Task: estimate the PBE+D3(BJ) result for a neutral interstitial Cu atom in trigonal Ga3PAsSb [P3m1, #156] (supercell size: 24 atoms).
Answer: calculated energy gap between occupied and unoccupied states 0.000 eV